{"compound": "orthorhombic BiO(HCO₂)", "space_group": "Cmme", "method": "r2SCAN", "electronic permittivity": 3.92, "lowest optical vibration at Γ [cm⁻¹]": -115, "highest vibration at Γ, with the longitudinal shift [cm⁻¹]": 2993}
{"compound": "orthorhombic TlHS", "space_group": "Pmc2₁", "method": "vdW-DF-cx", "calculated band gap [eV]": 0.77}